First-principles data

r2SCAN meta-GGA gives an O vacancy with added 2 F near the interface of monoclinic HfO2(001) on amorphous SiO2 (6.2 Å into the amorphous SiO2 from interface 1) (remark: one site in one model; includes a wider rearrangement of the stack; not checked against measurements) a binding energy (positive if bound) relative to 2 separate atoms of interstitial F 4.7 Å into the amorphous SiO2 (Fermi level at the VBM of monoclinic HfO2) of 7.03 eV.